W on Hf's site next to interstitial H in HfZrO4 in Pc (polar orthorhombic phase, Hf and Zr in alternate (001) planes, charge 0, spin 1/2, about C1 symmetry, nucleus: W with 1 H at 1.65 Å and 7 O at 2.05 to 2.22 Å, part of the defect and with the most spin) was studied in PBEsol on HSE06 geometries (remark: transition-metal guests' couplings missed their lab check; much of the isotropic part may be the PAW potential's error; the PAW potential made test molecules' isotropic parts too large; the orbital term is left out, and may be large; the isotropic part lacks core polarization), where its ¹⁸³W Fermi contact coupling a_iso equals -136 MHz.